Within r²SCAN, the (112) Cs2Ba4NiZn4Si29 surface (space group I-4) (non-spin-polarized) is found to have a surface energy of 0.9 J/m².

Within r²SCAN, the (201) Nb5WOs2 surface (space group P-4m2) is found to have a surface energy of 3.0 J/m².

the (11-2) Cu9Nb8O24 surface (space group C2/m) was studied in r²SCAN, where its surface energy equals 0.8 J/m².

the (110) dimolybdenum nitride surface (space group Cmcm) was studied in r²SCAN, where its surface energy equals 2.9 J/m².

the (110) Ni10Pd6B surface (space group Im-3m) was studied in r²SCAN, where its surface energy equals 1.9 J/m².

The (10-1) surface of ZnBeSi2N4 (space group Pc) was studied in r²SCAN, where its surface energy equals 2.3 J/m².

The (10-14) surface of Sc5N4 (space group R-3m) was studied in r²SCAN+rVV10, where its surface energy equals 2.1 J/m².

Within r²SCAN, the (010) NaCoMnO4 surface (space group Pmmn) (alt. termination) (remark: may be polar) is found to have a surface energy of 1.4 J/m².